Ta (Im-3m), randomly placed Re atoms on Ta sites, 12.0 per 100 lattice sites by PBEsol → minimum interatomic distance r_min for Re-Re pairs 2.76 Å, minimum interatomic distance r_min for Re-Ta pairs 2.71 Å, minimum interatomic distance r_min for Ta-Ta pairs 2.74 Å